Calculated properties

* C at the asymmetric 31° grain boundary (-5 -3 4)/(-3 2 1) in θ-CuAl2, lowest arrangement found, 1.81 solute atoms per nm²: r²SCAN d_min(C-Al) 1.97 angstrom, mean Voronoi cell volume of solute C 10.3 Å³